DFT results

Q: What does PBEsol+SOC give for Hf2Co3Ni4 (C2/m) (-2.4% biaxial strain in the (010) plane)?
A: The magnetization M is 0.3 μB per atom.

Q: What does HSE06 give for CuNiPdSn (No. 47) (+3.6% [001]/[010] shear strain)?
A: The calculated E_gap is 0.0 eV.

Task: estimate the vdW-DF-cx result for BiO₆Sr₂Ta (No. 225) (in the unit cell of Ba₂BiTaO₆).
Answer: hole eff. mass (directional harmonic avg.) 0.359 mₑ

Q: What does r2SCAN give for CoIn₂O₆Si (No. 146)?
A: The magnetization M is 0.3 μB per atom.

Q: What does LDA+U give for B₂Ba₂MnO₆ (No. 12) (antiferromagnetic order between adjacent (110) planes)?
A: The magnetization M is 0.0 μB per atom.

Q: What does rev-vdW-DF2 give for H8TiN2F6 (P-3m1)?
A: The optical transition energy (median) is 10.22 eV.

Q: What does PBEsol give for Ag₂Au₃Co₃ (No. 6)?
A: The average volume per atom is 15 Å^3/atom.

Task: estimate the TM result for MnHfF6 (R-3).
Answer: largest atomic spin magnetic moment 4.597 μB

Task: estimate the r2SCAN result for AlPtTi (No. 194).
Answer: formation energy from the elements -1.0 eV per atom

Measurements on unstrained BiCsS2 (β, CsSbS2 type, P21/c) find a band gap of 1.43 eV.
Q: What does HSE06 give for BiCsS₂ (No. 160) (in the unit cell of RbBiS₂)?
A: The calculated lowest direct bandgap is 2.144 eV and the hole eff. mass (directional harmonic avg.) is 1.231 mₑ.

Q: What does TASK give for Pb3SnTe4 (C2/m) (+1% biaxial strain in the (001) plane)?
A: The calculated E_gap is 1.3 eV.

Task: estimate the r2SCAN-L result for Ba2SiO4 (P21/m) (-1.2% biaxial strain in the (100) plane).
Answer: effective mass of electrons 0.48 mₑ